[LDA on r²SCAN+rVV10 geometries] 6-cation-layer brookite TiO2(100) slab in vacuum, indexed on a 9.2 × 5.4 × 5.1 Å cell, with 1 × (O replaced by 2 F) on each face per 28 Å² cell (remark: not checked against measurements; these methods wrongly put other TiO2 phases below rutile): energy relative to the bulk rutile (P42/mnm) phase and free HF and H2O at 0 K = 23.7 meV per cation, energy of the crystal that it was cut from relative to the bulk rutile (P42/mnm) phase = -31.7 meV per cation